Calculated properties

Ba3Ga2TiO8 in P-3m1; DFT (r2SCAN); n-type DOS effective mass 10 mₑ; electron effective density of states (Nc) at 300 K 8.2e+20 cm⁻³; energy of the next conduction band above the lowest one 0.00 eV; hole effective mass mh* 4.4 mₑ; density-of-states mass md* for holes 5.9 mₑ; valence band effective density of states Nv at 300 K 3.6e+20 cm⁻³
BaGeO3 in No. 189; DFT (r2SCAN); n-type DOS effective mass 0.43 mₑ; electron effective density of states (Nc) at 300 K 7e+18 cm⁻³; energy of the next conduction band above the lowest one 1.29 eV; hole effective mass mh* 2.6 mₑ; density-of-states mass md* for holes 7.4 mₑ; valence band effective density of states Nv at 300 K 5e+20 cm⁻³
AsSe3Tl3 in No. 160; r²SCAN+rVV10; n-type DOS effective mass 0.31 mₑ; electron effective density of states (Nc) at 300 K 4.4e+18 cm⁻³; energy of the next conduction band above the lowest one 0.95 eV; hole effective mass mh* 0.63 mₑ; density-of-states mass md* for holes 1.2 mₑ; valence band effective density of states Nv at 300 K 3.2e+19 cm⁻³
In3CrF6 in P4/mnc; r²SCAN+U; n-type DOS effective mass 0.47 mₑ; electron effective density of states (Nc) at 300 K 8.2e+18 cm⁻³; energy offset of the next same-spin conduction band 0.11 eV; hole effective mass mh* 2.0 mₑ; density-of-states mass md* for holes 2.1 mₑ; valence band effective density of states Nv at 300 K 7.8e+19 cm⁻³